First-principles data

orthorhombic Ba3GeMgN4 [#52] was studied in DFT (r2SCAN), where its energy above hull equals 0.0 meV/atom, its cohesive energy equals 4.20 eV/atom and its density equals 5.63 g/cm³.
Within DFT (r2SCAN), tetragonal Te4Zr [#124] is found to have an electron phonon coupling lambda of 0.20, a three lowest branches share of lambda of 23 %, a superconducting temperature of 0.00 K, a superconducting temperature anisotropic of 0.00 K, a Sommerfeld coefficient with phonon enhancement of 3.0 mJ/(K² mol of formula units) and a states of both spins at Fermi level of 0.21 per eV per atom.
monoclinic FeRuTe4 [#10] was studied in r²SCAN + SOC (remark: The undoped crystal's own electrons and holes change the coefficient by 10 μV/K or more up to 10¹⁹ per cm³ at 600 K and up to 10²⁰ at 900 K, and the second set's often at heavier doping and lower temperature too. Those values hang on the gap, and on giving electrons and holes the same relaxation time. r2SCAN usually makes a gap too narrow), where its undoped Seebeck coefficient with scattering by density of states (300 K) equals 610 μV/K, its undoped Seebeck coefficient with scattering by density of states (600 K) equals 325 μV/K and its undoped Seebeck coefficient with scattering by density of states (900 K) equals 214 μV/K.
Within r²SCAN+rVV10, orthorhombic Ag2Cs2HfS4 [#21] is found to have a mean on site force constant (Cs) of 27 N/m, a mean on site force constant (Ag) of 56 N/m, a mean on site force constant (Hf) of 325 N/m and a mean on site force constant (S) of 117 N/m.